At the r2SCAN level, N at the [1-210](10-13) STGB in hcp Ru (tilt axis [1-210], boundary plane (10-13)) (one solute atom per 0.67 nm²) (remark: only its sign was checked against measurements; the host has moments that may be an artifact) shows a Rice-Wang change in the work of separation per solute atom (negative if embrittling) (solute at its most stable site on either fracture surface) of -1.29 eV and a change in the work of separation per area (solute at its most stable site on either fracture surface) of -0.31 J/m².